Q: What does PBEsol on HSE06 geometries give for Li substituting for Al adjacent to B substituting for Al in aluminum nitride (charge 0, spin 1, about C1 symmetry, nucleus: Al with 4 N at 1.87 to 1.91 Å, 4.73 Å from the atom with the most spin)?
A: The ²⁷Al quadrupolar coupling constant is 4.74 MHz and the spin density integrated over the atom's Voronoi cell is 0.000 electrons.

Task: estimate the DD-PBE0 on HSE06 geometries result for a missing Al atom adjacent to Zn substituting for Al in α-alumina (charge -2, spin 1, about C1 symmetry, nucleus: Al with 6 O at 1.80 to 2.06 Å, 1.87 Å from the atom with the most spin).
Answer: ²⁷Al quadrupolar coupling constant 2.09 MHz and spin density integrated over the atom's Voronoi cell -0.005 electrons